Crystal  System  Method  Remark  Core-level As 3d5/2 binding energy (from the vacuum level of the adsorbate-free surface, calibrated to one measured line) [eV]
bare GaAs(110)  surface As atom (bonded to 3 Ga, and to Si of the adsorbate; 0.3 Å below the adsorbate-free surface's top heavy atom) beside the adsorbed product of the step Si2Cl6 → SiCl3* + SiCl3* (SiCl3 = trichlorosilyl), coverage 0.74 per nm²  HSE06 ΔSCF on r²SCAN+rVV10 geometries  its lab check passed, but had no case like this; its calibration, in a metal, may not carry over; the product may have lower forms  46.50